Simulation summary

orthorhombic Hf$_{2}$GeO$_{6}$ (Immm) was studied in r²SCAN, where its density ρ equals 9.574 g/cm^3, its avg. NN distance r$_{NN}$ equals 2.103 angstrom, its cell length a equals 3.512 angstrom, its lattice constant b equals 4.958 angstrom, its unit-cell edge length c equals 10.47 angstrom and its mean distance between the germanium site and the 8 closest atoms equals 2.097 angstrom.
HgF (F-43m) was studied in r²SCAN+D3(BJ), where its density ρ equals 8.518 g/cm^3, its avg. NN distance r$_{NN}$ equals 2.405 angstrom, its cell length a equals 5.553 angstrom and its shortest Hg nearest-neighbor distance equals 2.405 angstrom. Experiment gives HgF (I4/mmm) a density of 8.73 g/cm³ (given as specific gravity).
Within GGA-PBEsol, NiMo2 (Fm-3m) is found to have a density ρ of 9.070 g/cm^3, an avg. NN distance r$_{NN}$ of 2.461 angstrom, a cell length a of 5.683 angstrom and a mean distance between the molybdenum site and the 4 closest atoms of 2.461 angstrom.
Within r²SCAN, tetragonal MgSc$_{2}$O$_{4}$ (I4/mmm) is found to have a density ρ of 3.919 g/cm^3, an avg. NN distance r$_{NN}$ of 1.890 angstrom, a cell length a of 3.727 angstrom, a unit-cell edge length c of 10.87 angstrom and a mean distance between the scandium site and the 9 closest atoms of 2.467 angstrom.
Within GGA-PBE, monoclinic GaAl$_{2}$BAs$_{4}$ (Cm) is found to have a density ρ of 4.177 g/cm^3, an avg. NN distance r$_{NN}$ of 2.315 angstrom, a cell length a of 27.13 angstrom, a lattice constant b of 3.796 angstrom, a unit-cell edge length c of 6.709 angstrom and a ∠(a, c) of the conventional cell of 92.70 °.
Within GGA-PBEsol, rhombohedral PbHfO$_{2}$ (R3m) is found to have a density ρ of 9.574 g/cm^3, an avg. NN distance r$_{NN}$ of 2.112 angstrom, a cell length a of 3.536 angstrom, a unit-cell edge length c of 20.07 angstrom and a mean distance between the lead site and the 3 closest atoms of 2.681 angstrom.
orthorhombic TiTa$_{3}$C$_{4}$ (Pmmm) was studied in GGA-PBE, where its density ρ equals 12.09 g/cm^3, its avg. NN distance r$_{NN}$ equals 2.209 angstrom, its cell length a equals 3.144 angstrom, its lattice constant b equals 4.438 angstrom, its unit-cell edge length c equals 6.285 angstrom and its mean distance between the titanium site and the 6 closest atoms equals 2.212 angstrom.
Within GGA-PBE, zinc-blende AlP ((110) plane strained biaxially by +0.8%) is found to have a density ρ of 2.281 g/cm^3, an avg. NN distance r$_{NN}$ of 2.389 angstrom, a minimum distance from Al to its nearest neighbors of 2.389 angstrom, a largest Al–ligand distance in the first coordination shell of 2.397 angstrom and a lattice strain perpendicular to the (110) planes of -0.469 %. Measurements on unstrained AlP (cubic, F-43m) find a density of 2.4 g/cm³ (300 K).
Within GGA-PBEsol, tetragonal MnFeCoNi (P4mm) is found to have a density ρ of 9.165 g/cm^3, an avg. NN distance r$_{NN}$ of 2.405 angstrom, a cell length a of 2.432 angstrom and a mean distance between the cobalt site and the 12 closest atoms of 2.428 angstrom.
orthorhombic SnSi$_{2}$O$_{6}$ (C222) was studied in GGA-PBE, where its density ρ equals 3.018 g/cm^3, its avg. NN distance r$_{NN}$ equals 1.661 angstrom, its cell length a equals 5.239 angstrom, its lattice constant b equals 9.621 angstrom, its unit-cell edge length c equals 5.913 angstrom and its mean distance between the tin site and the 4 closest atoms equals 1.944 angstrom.
CdMg3O4 (Cm) was studied in GGA-PBEsol, where its density ρ equals 4.019 g/cm^3, its avg. NN distance r$_{NN}$ equals 2.000 angstrom, its cell length a equals 10.52 angstrom, its lattice constant b equals 6.717 angstrom, its unit-cell edge length c equals 7.833 angstrom and its ∠(a, c) of the conventional cell equals 131.9 °.
Within GGA-PBEsol, orthorhombic Zn$_{5}$Se$_{4}$Te (Imm2) is found to have a density ρ of 5.455 g/cm^3, an avg. NN distance r$_{NN}$ of 2.458 angstrom, a cell length a of 4.053 angstrom, a lattice constant b of 20.26 angstrom, a unit-cell edge length c of 5.712 angstrom and a mean distance between the zinc site and the 4 closest atoms of 2.481 angstrom.
Within GGA-PBEsol, Lu2Sn2O7 (C2/m) is found to have a density ρ of 6.838 g/cm^3, an avg. NN distance r$_{NN}$ of 1.995 angstrom, a cell length a of 6.738 angstrom, a lattice constant b of 9.488 angstrom, a unit-cell edge length c of 5.419 angstrom and a ∠(a, c) of the conventional cell of 101.4 °.
Mg3HgSeTe3 (R3m) was studied in GGA-PBEsol, where its density ρ equals 4.784 g/cm^3, its avg. NN distance r$_{NN}$ equals 2.730 angstrom, its cell length a equals 4.491 angstrom, its unit-cell edge length c equals 43.84 angstrom and its mean distance between the magnesium site and the 4 closest atoms equals 2.747 angstrom.
Within GGA-PBEsol, tetragonal MgCdS$_{2}$ (I$\bar{4}$2d) is found to have a density ρ of 3.533 g/cm^3, an avg. NN distance r$_{NN}$ of 2.464 angstrom, a cell length a of 5.727 angstrom, a unit-cell edge length c of 11.51 angstrom and a mean distance between the sulfur site and the 4 closest atoms of 2.485 angstrom.
hexagonal SrW$_{6}$O$_{18}$ (P6/mmm) was studied in GGA-PBEsol, where its density ρ equals 6.779 g/cm^3, its avg. NN distance r$_{NN}$ equals 1.937 angstrom, its cell length a equals 7.408 angstrom, its unit-cell edge length c equals 7.621 angstrom and its mean distance between the strontium site and the 6 closest atoms equals 2.656 angstrom.
CuAu-I-type Ga$_{2}$AsSb was studied in GGA-PBEsol (remark: doubtful), where its density ρ equals 5.458 g/cm^3.
Within GGA-PBEsol, D022 TaGa$_{3}$ is found to have a density ρ of 10.40 g/cm^3, an avg. NN distance r$_{NN}$ of 2.682 angstrom, a cell length a of 3.792 angstrom, a unit-cell edge length c of 8.658 angstrom and a mean distance between the tantalum site and the 12 closest atoms of 2.812 angstrom. Measurements on TaGa3 (I4/mmm) find a = 3.796, c = 8.704 Å (D022).
Within GGA-PBEsol, cubic Na$_{2}$O (Pn$\bar{3}$m) is found to have a density ρ of 1.650 g/cm^3, an avg. NN distance r$_{NN}$ of 2.164 angstrom, a cell length a of 4.997 angstrom and a mean distance between the sodium site and the 2 closest atoms of 2.164 angstrom. Experimentally, Na2O (Fm-3m) has a density of 2.36 g/cm³.
TiVO4 (I-4m2) (started as Imm2) was studied in DFT-LDA, where its density ρ equals 4.231 g/cm^3, its avg. NN distance r$_{NN}$ equals 1.895 angstrom, its cell length a equals 3.721 angstrom, its unit-cell edge length c equals 9.229 angstrom and its shortest V nearest-neighbor distance equals 1.887 angstrom.
Within GGA-PBEsol, rhombohedral Pb$_{2}$SnTiO$_{6}$ (R3m) is found to have a density ρ of 8.662 g/cm^3, an avg. NN distance r$_{NN}$ of 2.073 angstrom and a cell length a of 5.669 angstrom.
rock-salt LuN ((001) plane strained biaxially by +0.8%) was studied in GGA-PBEsol, where its density ρ equals 11.95 g/cm^3, its avg. NN distance r$_{NN}$ equals 2.342 angstrom, its minimum distance from N to its nearest neighbors equals 2.342 angstrom, its largest N–ligand distance in the first coordination shell equals 2.368 angstrom and its lattice strain perpendicular to the (001) planes equals -0.323 %. As measured, unstrained LuN (cubic, Fm-3m) has a density of 11.59 g/cm³ (theoretical).
Within r²SCAN, orthorhombic Lu$_{2}$Sc$_{2}$InGa$_{2}$N$_{7}$ (Imm2) is found to have a density ρ of 8.082 g/cm^3, an avg. NN distance r$_{NN}$ of 2.200 angstrom, a cell length a of 3.186 angstrom, a lattice constant b of 4.615 angstrom, a unit-cell edge length c of 22.14 angstrom and a mean distance between the lutetium site and the 6 closest atoms of 2.312 angstrom.
tetragonal K$_{2}$MgF$_{4}$ (I4/mmm) was studied in GGA-PBE, where its density ρ equals 2.732 g/cm^3, its avg. NN distance r$_{NN}$ equals 2.206 angstrom, its cell length a equals 4.034 angstrom, its unit-cell edge length c equals 13.34 angstrom and its mean distance between the magnesium site and the 6 closest atoms equals 2.021 angstrom. When it is measured, the density is 2.88 g/cm³ (pycnometry) and a = 3.955 Å (X-ray diffraction).